Computed values

Ga_Si near the interface of an a-SiO₂ layer on a-InGaZnO₄ (model #2) (d = 2.8 Å from interface 1 into a-SiO₂, local coordination 4 × O) was studied in HSE06 hybrid DFT (remark: one site in one model; a metastable level; this method missed its lab check), where its 0/-1 CTL referenced to the VBM of amorphous InGaZnO₄ equals 0.65 eV, its EC − Et (0/-1, a-InGaZnO₄) equals 1.97 eV, its 0/-1 CTL referenced to the VBM of amorphous SiO₂ equals 1.97 eV and its EC − Et (0/-1, a-SiO₂) equals 5.50 eV.